DFT results

LAK on r2SCAN geometries predicts that a Zn atom (bonded to 4 O at 1.86 to 2.12 Å) in amorphous InGaZnO4 (defect-free, quenched sample 1) (remark: such values missed their lab check; a learned potential made the glass) has a C_Q (e²qQ/h) of ⁶⁷Zn of -26.9 MHz.